{"formula": "Ti4Rh15Sn", "sg": "P4/mmm", "xc": "r2SCAN", "states at Fermi level with spin-orbit coupling [per eV per atom]": 0.86}
{"formula": "Ag2CuSn", "sg": "F-43m", "xc": "r2SCAN", "states at Fermi level with spin-orbit coupling [per eV per atom]": 0.22}
{"formula": "HfTi2Ru", "sg": "Immm", "xc": "r2SCAN", "states at Fermi level with spin-orbit coupling [per eV per atom]": 1.02, "cohesive energy with spin-orbit coupling [eV/atom]": 5.79}
{"formula": "Ba3Pd3Au", "sg": "C2/m", "xc": "r2SCAN", "states at Fermi level with spin-orbit coupling [per eV per atom]": 0.31}
{"formula": "FrKSb3", "sg": "Fmmm", "xc": "r2SCAN+rVV10", "states at Fermi level with spin-orbit coupling [per eV per atom]": 0.04}
{"formula": "CoRuSb6", "sg": "C2/m", "xc": "r2SCAN", "states at Fermi level with spin-orbit coupling [per eV per atom]": 0.58}
{"formula": "K6Na14ZnTl18", "sg": "Pm-3", "xc": "r2SCAN", "states at Fermi level with spin-orbit coupling [per eV per atom]": 0.015}
{"formula": "PdPt2Ag", "sg": "R-3m", "xc": "r2SCAN", "states at Fermi level with spin-orbit coupling [per eV per atom]": 0.99}